Calculations on F substituting for O (site 1 of 3) in Li3MnO4 (space group Pmn21) (12.5% F) with PBEsol+U yield a net spin magnetic moment per cell of 5 μB and a largest single-site spin moment (m_max) of 3.058 μB.